luzonite-type InGa3N4 by PET-MAD-S 1.6+D3(BJ) (machine-learned potential) => formation energy referenced to the F-43m phases of GaN and InN 44.76 meV per atom
indium gallium nitride (In3GaN4) [P-43m] by rSCAN (remark: doubtful: it includes the strain energy of another functional's geometry) => formation energy referenced to the F-43m phases of GaN and InN 33.85 meV per atom